Simulation summary

Q: What does r²SCAN give for a (210)-oriented BSiTa4 surface [P4/mcc]?
A: The surface energy γ is 3.28 J/m^2.

Task: estimate the strained cells' stresses (r2SCAN+rVV10) result for kesterite Ag2ZnGeS4 [I-4].
Answer: longitudinal elastic constant c_l (input to AMSET) 90 GPa

Task: estimate the r²SCAN result for As2BaCa2O8 [R-3].
Answer: formation energy from the elements -2.49 eV per atom

Task: estimate the r2SCAN+rVV10 result for Bi2W2O9 [Pbcn].
Answer: formation energy from the elements -2.04 eV per atom